La2Ni3Ge (P-6m2), (0001) in-plane biaxial strain of +1% by MS0 => average volume per atom 19.8 Å³/atom
InAl2AsP2 (P3m1) by MS1 => average volume per atom 23.2 Å³/atom
niobium monotelluride (P-6m2) by HSE06 => average volume per atom 21.1 Å³/atom
SrAg2O2 (P-3m1) by HSE06 => average volume per atom 16.0 Å³/atom